First-principles data

Within HSE06 ΔSCF on r2SCAN geometries, a hydroxyl's O at interstitial H (charge -1; with two electrons trapped on metals) in amorphous In-Ga-O with In:Ga = 1:2 (remark: a learned potential made the glass; some sites may ionize in a larger cell; some sites aren't minima in HSE06; most sites include a lasting rearrangement of the glass; most sites are probably less stable than at charge +1) is found to have a scatter (1σ) of the core-level O 1s binding-energy shift (over 33 sites) of 0.45 eV.
A hydroxyl's O at interstitial H (charge +1) in amorphous In-Ga-O with In:Ga = 1:5 was studied in r2SCAN ΔSCF (remark: a learned potential made the glass; some sites include a lasting rearrangement of the glass), where its scatter (1σ) of the core-level O 1s binding-energy shift (over 32 sites) equals 0.40 eV.
Within r2SCAN ΔSCF, the O atom (of those within 4 Å) whose 1s level changes most at an O vacancy holding one H (charge -1; with two electrons trapped on metals) in amorphous InGaZnO_x (In/Ga/Zn molar ratio 1/3/2) (remark: not checked against measurements; a learned potential made the glass; some sites may ionize in a larger cell; some sites aren't minima in HSE06; some sites include a lasting rearrangement of the glass; most sites are probably less stable than at charge +1) is found to have a scatter (1σ) of the core-level O 1s binding-energy shift (over 26 sites) of 0.42 eV.
The O atom (of those within 4 Å) whose 1s level changes most at interstitial H (charge -1) in amorphous InGaZnO_x (In/Ga/Zn molar ratio 1/2/1) was studied in r2SCAN ΔSCF (remark: not checked against measurements; a learned potential made the glass; most sites include a lasting rearrangement of the glass; most sites probably have a lower form), where its scatter (1σ) of the core-level O 1s binding-energy shift (over 31 sites) equals 0.44 eV.
Within LAK ΔSCF on r2SCAN geometries, a hydroxyl's O at interstitial H (charge +1) in amorphous Ga-Zn-O with Ga:Zn = 2:1 (remark: a learned potential made the glass; some sites include a lasting rearrangement of the glass) is found to have a scatter (1σ) of the core-level O 1s binding-energy shift (over 32 sites) of 0.45 eV.
A hydroxyl's O at interstitial H (charge +1) in non-crystalline In2O3 was studied in HSE06 ΔSCF on r2SCAN geometries (remark: a learned potential made the glass; some sites aren't minima in HSE06; some sites include a lasting rearrangement of the glass), where its scatter (1σ) of the core-level O 1s binding-energy shift (over 29 sites) equals 0.38 eV.
The O atom (of those within 4 Å) whose 1s level changes most at an O vacancy holding one H (charge -1; with two electrons trapped on metals) in amorphous InGaZnO_x (In/Ga/Zn molar ratio 2/1/1) was studied in HSE06 ΔSCF on r2SCAN geometries (remark: not checked against measurements; a learned potential made the glass; most sites may ionize in a larger cell; some sites aren't minima in HSE06; some sites include a lasting rearrangement of the glass; most sites are probably less stable than at charge +1), where its scatter (1σ) of the core-level O 1s binding-energy shift (over 34 sites) equals 0.46 eV.